{"compound": "amorphous InGaZnO4 of low density (5.53 g/cm³)", "system": "Ga atom (neighbours O at 1.83, 1.85 and 1.87 Å; H at 1.63 Å; nearest metal Ga at 3.10 Å; 1.63 Å from the defect) at an O vacancy holding one H (charge +1; as H on metal; the missing O was bonded to 1 Ga and 2 Zn; nearest metals Ga at 1.7 Å, Zn at 1.8 Å, Zn at 2.4 Å, Zn at 3.3 Å and Zn at 3.4 Å)", "method": "HSE06 ΔSCF on r2SCAN geometries", "remark": "not checked against measurements; a learned potential made the glass; without the cell's charged background, about 0.2 eV higher per unit of positive charge", "core-electron binding energy shift ΔCEBE of Ga 2p from the Ga mean in the defect-free film [eV]": 0.49}
{"compound": "OH-terminated amorphous SiO2 (4.1 OH nm⁻²)", "system": "reaction O-H* + Hf(NMe2)4 → O-Hf(NMe2)3* + HNMe2 (Hf(NMe2)4 = tetrakis(dimethylamido)hafnium) at a full inhibitor layer of tris(dimethylamino)(methyl)silane (bound by SiMe(NMe2)3 + H* → SiC5H15N2* + C2H7N; 1.4 per nm²), less one molecule per cell,, cell footprint 1.45 nm², gas pressure set to 10 Pa", "method": "transition-state theory on HSE06-D3(BJ)//r2SCAN+rVV10", "remark": "not checked against measurements; an upper limit; one patch of a glass that a learned potential made; the slab has a lower form; with estimated vibrations", "base-10 logarithm of the reactive sticking coefficient, 250 °C": 0.0}